First-principles data

Calculations on NaSc2BiO6 [R3] (at 4 GPa) with r2SCAN yield an average volume per atom of 12 Å³ per atom.